DFT results

## an O vacancy near the interface of SiO2 on the polar faces of 4H-SiC (model 3), 0.8 Å into the amorphous SiO2 from interface 1, the Si face, (0001), of 4H-SiC against SiO2, at a site bonded to 2 Si
HSE06 results
remark: one site in one model; one charge is only metastable; the carrier is trapped on other atoms nearby; this method missed its lab check
transition level above valence band of 4H-SiC (0/-1): 3.52 eV
transition level below conduction band of 4H-SiC (0/-1): -0.38 eV
transition level above valence band of amorphous SiO2 (0/-1): 6.07 eV
transition level below conduction band of amorphous SiO2 (0/-1): 1.40 eV